breakdown of Rh(CH3)F5 already adsorbed on rhodium (111) into RhF5* and CH3*
functional: rev-vdW-DF2
remark: this method missed its lab check; a much lower path may exist
energy barrier for the surface reaction from the adsorbed initial state: 1.35 eV

*SiHOH → *SiOH + *H over Mo(321)
functional: optB88-vdW//rev-vdW-DF2
remark: the same calculation in rev-vdW-DF2 missed its lab check
energy barrier for the surface reaction from the adsorbed initial state: 0.03 eV